DFT results

[r²SCAN+SOC] cubic Ti₃AuN (No. 221): magnetic moment = 0.21 μB per atom
[r²SCAN] tetragonal Hf₂Co₄AgAu (No. 139): magnetic moment = 0.23 μB per atom
[MS2] YNiMnZn (R3m): magnetic moment = 0.93 μB per atom
[GGA-PBEsol] tetragonal TiPtAu₂ (No. 123) (remark: doubtful: two programs disagree under PBEsol): magnetic moment = 0.34 μB per atom
[HSE] tetragonal NaMnSb (No. 129), -0.5% [100] uniaxial strain: magnetic moment = 0.00 μB per atom
[PBEsol+SOC] LuScTi4Co6 (I4/mmm): magnetic moment = 0.29 μB per atom
[LDA (VWN)] cubic ZnNi₂Sb (No. 225), cell parameters taken from MgNi₂Sb: magnetic moment = 0.00 μB per atom
[WC] cubic NbMn₄Al (No. 216): magnetic moment = 0.69 μB per atom
[DFT-LDA] monoclinic CrAgSe₄ (No. 10): magnetic moment = 0.00 μB per atom
[rMGGAC] trigonal InMnVF₆ (No. 149): magnetic moment = 0.78 μB per atom
[TASK] monoclinic CaMnBr₆ (No. 5): magnetic moment = 0.38 μB per atom
[vdW-DF-cx] L21 TiCo₂Al, +2% [110] uniaxial strain: magnetic moment = 0.24 μB per atom [expt.: unstrained TiCo2Al (L2_1, Fm-3m): saturation moment per atom 0.175 μB]